* GeSe (Cmcm, No. 63): AFQMC on cohesion (with the RPA's size correction) cohesive energy by AFQMC 3.404 eV per atom, share of the cohesive energy that comes from correlation 62 %; vs observed: GeSe (Pnma): cohesive energy 642 kJ/mol, or 3.33 eV per atom (heats of formation)
* LaCuO3 (R-3c), (10-14) surface: r2SCAN+U ionization energy 6.0 eV
* CsBaBi (F-43m): r2SCAN+rVV10 density 5.58 g/cm³, energy above competing phases 246 meV/atom, cohesive energy 2.53 eV/atom
* rubidium platinum arsenide (Rb<sub>2</sub>PtAs<sub>2</sub>) (Cmcm, No. 63): DFT-r2SCAN calculated least direct gap 0.73 eV
* ordered MgSe<sub>0.5</sub>S<sub>0.5</sub> (P-4m2, No. 115): DFT-r2SCAN volume 24 Å³/atom
* chalcopyrite CuGaS<sub>2</sub> (I-42d, No. 122): the RPA on formation and cohesion (on r2SCAN's orbitals) cohesive energy by the RPA 3.61 eV per atom, formation energy by the RPA -0.743 eV per atom
* intermetallic MgPdAu<sub>4</sub> (C2/m, No. 12): DFT-r2SCAN density 15.06 g/cm³, energy above competing phases 28 meV/atom, cohesive energy 3.58 eV/atom, states at Fermi level 0.28 per eV per atom
* calcium zirconium nitride (Ca<sub>4</sub>ZrN<sub>4</sub>) (P-1, No. 2), (100)-oriented surface: DFT-r2SCAN surface energy 1.2 J/m2
* Ag<sub>2</sub>HgSiSeS<sub>3</sub> (Cm, No. 8): DFT-HSE06 bulk modulus in HSE06 55 GPa, shear modulus in HSE06 18 GPa, Young's modulus in HSE06 49.4 GPa
* neodymium magnesium ruthenium oxide (NdMg<sub>2</sub>RuO<sub>6</sub>) (Pc, No. 7), (11-3)-oriented surface: DFT-r2SCAN surface energy 1.5 J/m2
* intermetallic Rh<sub>2</sub>MnAl (Fm-3m, No. 225): DFT-r2SCAN volume 14 Å³/atom
* NiAs-type MnSb (P6<sub>3</sub>/mmc, No. 194): DFT-r2SCAN energy of formation -0.2 eV/atom; vs observed: formation enthalpy -27.2 kJ/mol (hexagonal, 298 K)
* lithium molybdenum sulfide (Li<sub>2</sub>Mo<sub>3</sub>S<sub>4</sub>) (P1, No. 1), light: 405, lifetime: 1, gap: G0W0, bands: semilocal: AMSET (on r2SCAN's bands) mobility of electrons in the cell 33.7 cm²/(V s), mobility of holes in the cell 12.8 cm²/(V s)
* anti-CdI2-type Ta<sub>2</sub>C: DFT-r2SCAN energy of formation -0.7 eV/atom; vs observed: formation enthalpy -202.92 kJ/mol, or -0.70105 eV/atom (298 K)
* beta-GaN (110): DFT-r2SCAN surface energy 2.0 J/m2
* wolframite-type ScNbO4 (P2/c): the RPA on the bulk modulus (on r2SCAN's orbitals) bulk modulus by the RPA 186 GPa